DFT results

r2SCAN meta-GGA run on tetragonal Nb5GaP2 in I4/mcm finished: average Bader charge of Nb = 0.82 e, average Bader charge of Ga = -1.13 e, average Bader charge of P = -1.48 e
r2SCAN+rVV10 run on triclinic C15H14Br2N2O3 in P-1 finished: average Bader charge of C = 0.20 e, average Bader charge of H = 0.18 e, average Bader charge of O = -1.21 e, average Bader charge of N = -0.85 e, average Bader charge of Br = -0.08 e
r2SCAN meta-GGA run on orthorhombic RbMnScS3 in Cmcm finished: average Bader charge of Rb = 0.84 e, average Bader charge of Mn = 1.12 e, average Bader charge of Sc = 1.87 e, average Bader charge of S = -1.28 e
r2SCAN meta-GGA run on ZrRh5In2 in I4/mmm finished: average Bader charge of Zr = 1.78 e, average Bader charge of Rh = -0.60 e, average Bader charge of In = 0.61 e
r2SCAN+rVV10 run on orthorhombic K2TiSeS2 in Cmcm finished: average Bader charge of K = 0.83 e, average Bader charge of Ti = 1.79 e, average Bader charge of Se = -1.12 e, average Bader charge of S = -1.16 e
r2SCAN meta-GGA run on monoclinic Sr2PdRhO6 in C2/m finished: average Bader charge of Sr = 1.63 e, average Bader charge of Pd = 1.41 e, average Bader charge of Rh = 1.66 e, average Bader charge of O = -1.06 e
r2SCAN meta-GGA run on monoclinic Ra2AlCmO5 in P2_1/m finished: average Bader charge of Ra = 1.59 e, average Bader charge of Al = 2.53 e, average Bader charge of Cm = 2.05 e, average Bader charge of O = -1.55 e
r2SCAN+U run on monoclinic EuCo3O6 in C2/m finished: average Bader charge of Eu = 2.12 e, average Bader charge of Co = 1.48 e, average Bader charge of O = -1.10 e
r2SCAN meta-GGA run on monoclinic Ba2Ag6InAl in C2/m finished: average Bader charge of Ba = 1.33 e, average Bader charge of Ag = -0.62 e, average Bader charge of In = -0.08 e, average Bader charge of Al = 1.14 e
r2SCAN meta-GGA run on La5Co2Al3 in Cmcm finished: average Bader charge of La = 0.92 e, average Bader charge of Co = -1.89 e, average Bader charge of Al = -0.28 e
r2SCAN meta-GGA run on tetragonal Sc2Ni2Pd in P4/mbm finished: average Bader charge of Sc = 1.57 e, average Bader charge of Ni = -1.04 e, average Bader charge of Pd = -1.06 e
r2SCAN meta-GGA run on orthorhombic Sr2CeZnS5 in Cmc2_1 finished: average Bader charge of Sr = 1.56 e, average Bader charge of Ce = 1.94 e, average Bader charge of Zn = 0.90 e, average Bader charge of S = -1.19 e
r2SCAN meta-GGA run on rhombohedral KRhSeS in R3m finished: average Bader charge of K = 0.78 e, average Bader charge of Rh = 0.48 e, average Bader charge of Se = -0.52 e, average Bader charge of S = -0.74 e
r2SCAN meta-GGA run on rhombohedral YPd4In2Al in R-3m finished: average Bader charge of Y = 1.74 e, average Bader charge of Pd = -1.04 e, average Bader charge of In = 0.38 e, average Bader charge of Al = 1.63 e
r2SCAN+rVV10 run on hexagonal FrKPo2 in P-6m2 finished: average Bader charge of Fr = 0.73 e, average Bader charge of K = 0.80 e, average Bader charge of Po = -0.76 e
r2SCAN+U run on CuGaCrO4 in P4122 finished: average Bader charge of Cu = 1.21 e, average Bader charge of Ga = 1.98 e, average Bader charge of Cr = 1.87 e, average Bader charge of O = -1.27 e
r2SCAN+rVV10 run on monoclinic Ba6Sb2I3Br in C2/m finished: average Bader charge of Ba = 1.27 e, average Bader charge of Sb = -1.91 e, average Bader charge of I = -0.94 e, average Bader charge of Br = -0.97 e
r2SCAN meta-GGA run on Lu3TaO7 in Cmcm finished: average Bader charge of Lu = 2.24 e, average Bader charge of Ta = 3.03 e, average Bader charge of O = -1.39 e
r2SCAN meta-GGA run on monoclinic AgTiF5 in C2/c finished: average Bader charge of Ag = 0.88 e, average Bader charge of Ti = 2.53 e, average Bader charge of F = -0.68 e
r2SCAN+rVV10 run on monoclinic NaLiNpSe3 in P2_1/m finished: average Bader charge of Na = 0.85 e, average Bader charge of Li = 0.90 e, average Bader charge of Np = 1.90 e, average Bader charge of Se = -1.22 e
r2SCAN meta-GGA run on Fe6PdPt5 in Immm finished: average Bader charge of Fe = 0.75 e, average Bader charge of Pd = -0.43 e, average Bader charge of Pt = -0.81 e
r2SCAN meta-GGA run on orthorhombic TiAuZnAl in Pmmm finished: average Bader charge of Ti = 1.26 e, average Bader charge of Au = -1.83 e, average Bader charge of Zn = -0.22 e, average Bader charge of Al = 0.79 e
r2SCAN meta-GGA run on orthorhombic Bi4Ti3O12 in Aea2 finished: average Bader charge of Bi = 2.00 e, average Bader charge of Ti = 2.31 e, average Bader charge of O = -1.24 e
r2SCAN+rVV10 run on BaAg2Se2 in I41/amd finished: average Bader charge of Ag = 0.21 e, average Bader charge of Ba = 1.46 e, average Bader charge of Se = -0.94 e